Calculations on Sn2PbCd2S5 [C2/m] with r2SCAN yield a harmonic average of the effective mass of holes over crystal directions of 0.275 m_e.
With LDA, we obtain for spinel tin nitride (remark: doubtful) a harmonic average of the effective mass of holes over crystal directions of 0.828 m_e.
Calculations on hafnium germanate (HfGeO4) [P4/nbm] with HSE06 (remark: doubtful) yield a harmonic average of the effective mass of holes over crystal directions of 2.002 m_e.
Calculations on As4CoP4Rh3 [P1] with r2SCAN yield a harmonic average of the effective mass of holes over crystal directions of 0.261 m_e, a median of the optical transition energies of 3.004 eV and a mixing energy relative to RhAsP and CoAsP in the P21/c structure of 15.32 meV atom⁻¹.